Simulation summary

compound & space group & case & theory & remark & result & observed \\
\hline
PtNiSi & P4/nmm & - & optB88-vdW & - & near-Fermi-level density of states (DOS, window half-width ≈ 0.2 eV) 0.116 states/eV per atom & - \\
SnZn₃ & Pm3̄m, #221 & at the lattice parameters of SnNi₃ & PBEsol+SOC & - & calculated band gap Eg 0.00 eV & - \\
CdHgZn₂S₄ & Aem2, #39 & - & PBEsol+D3(BJ) & - & directionally averaged hole effective mass (harmonic mean) 0.248 m_e & - \\
Fe₃Ir₂Ni₅ & P3m1, #156 & +3% strain along [0001], no Poisson relaxation & PBEsol+DMFT & - & maximum PM-phase persistent d-shell moment 2.206 Bohr magnetons; instantaneous d-shell moment (maximum over sites) 2.574 Bohr magnetons & - \\
NbMoWSSe5 & Cm & - & r2SCAN+D3(BJ) & - & lattice constant a 17.38 Å; b lattice parameter 3.341 Å; cell length c 6.621 Å; D_calc 7.212 g/cc; mean nearest-neighbor separation 2.495 Å; cell angle beta (conventional cell) 106.8 deg & - \\
Cd₂Zn₃Ga₃ & R32, #155 & biaxially strained by +2% in the (0001) plane & DFT-PBEsol & doubtful & near-Fermi-level density of states (DOS, window half-width ≈ 0.2 eV) 0.352 states/eV per atom; strain energy per atom 1.488 meV/atom & - \\
Ti₂S & P6₃/mmc, #194 & - & DFT-r2SCAN & - & D_calc 4.405 g/cc; mean nearest-neighbor separation 2.467 Å; lattice constant a 3.204 Å; cell length c 10.84 Å; Ti-site bond length averaged over the 3 nearest neighbours 2.467 Å & Ti2S (Pnnm): density 4.8 g/cm³ \\
Pb₅Si₁₀C & P3m1, #156 & - & DFT-r2SCAN & - & near-Fermi-level density of states (DOS, window half-width ≈ 0.4 eV) 0.222 states/eV per atom & - \\
Pd₅Ni₄ & Immm, #71 & - & SevenNet-0 (machine-learned potential) & - & V/N 13.5 Å3/atom & - \\
NbV₅ & Cmmm, #65 & biaxially strained by -1.5% in the (001) plane & DFT-r2SCAN & - & V/N 13.9 Å3/atom & - \\
LaOH & R3̄m, #166 & - & MACE-MPA-0 (machine-learned potential) & - & V/N 15.7 Å3/atom & - \\
UAl3 & Pm-3m & - & HSEsol & not the ground state; doubtful & lowest optical-branch frequency at the BZ center (negative for an imaginary mode) 173.4 cm-1 & - \\
Fe₂Pd₇ & P3̄1m, #162 & - & DFT-PBEsol & - & near-Fermi-level density of states (DOS, window half-width ≈ 0.2 eV) 0.864 states/eV per atom; spin polarization near the Fermi level -51.62 %; largest local magnetic moment (spin contribution) 3.137 Bohr magnetons & - \\
CoNi₂Ag₃In₆ & Pm, #6 & - & SevenNet-0 (machine-learned potential) & - & GH 14.91 GPa; Young's modulus E in the Hill approximation 42.14 GPa; Poisson's ratio from the Hill-averaged bulk and shear moduli 0.414; longitudinal wave velocity of the polycrystalline aggregate 3.366 km/s; vt (polycrystal) 1.292 km/s; Debye characteristic temperature from elastic data 165.2 K & - \\
Ga₄AsBi₃ & R3m, #160 & - & DFT-r2SCAN & - & V/N 29.6 Å3/atom & - \\
Ta₂WVSe₈ & P3m1, #156 & - & r2SCAN+rVV10 & doubtful & near-Fermi-level density of states (DOS, window half-width ≈ 0.4 eV) 0.397 states/eV per atom; spin polarization near the Fermi level 2.63 % & - \\
Pt5Ni4Co & P4/mmm & - & PET-OMat-S (machine-learned potential) & - & lowest optical-branch frequency at the BZ center (negative for an imaginary mode) 44.53 cm-1 & - \\
Sc₂CrAg & P4/mmm, #123 & - & DFT-r2SCAN & - & net spin moment 0.61 μB/atom & - \\
ZrTaNi2Si4 & P4mm & - & DFT-r2SCAN & - & net spin moment 0.16 μB/atom & - \\
CaSc2FeSe6 & R-3 & - & DFT-PBEsol & - & formation energy from the elements -1.18 eV per atom & - \\
NbTiMoS₆ & P3m1, #156 & - & r2SCAN+D3(BJ) & doubtful: the average over energy may be far from the value at the Fermi level itself, and can even change the other way & near-Fermi-level density of states (DOS, window half-width ≈ 0.2 eV) 0.435 states/eV per atom & - \\
Gd₂NiZn₃ & Pmm2, #25 & ε_[010] = -0.75%, uniaxial & DFT-r2SCAN & - & near-Fermi-level density of states (DOS, window half-width ≈ 0.2 eV) 0.692 states/eV per atom; spin polarization near the Fermi level 13.06 %; largest local magnetic moment (spin contribution) 6.921 Bohr magnetons & - \\
KNaCdSnS₄ & I4̄, #82 & I4̄-type order, 33% pairs of dissimilar atoms & PBE0 & - & calculated band gap Eg 1.91 eV & - \\
AsVO₄ & I4₁/a, #88 & - & DFT-PBEsol & - & energy at which optical absorption first reaches 10 per micrometre 1.446 eV; power reflection coefficient at 589 nm 30.54 %; real refractive index (589 nm) 3.300; imaginary part of the refractive index at 589 nm 0.717; real refractive index (193 nm) 2.013; imaginary part of the refractive index at 193 nm 2.227 & - \\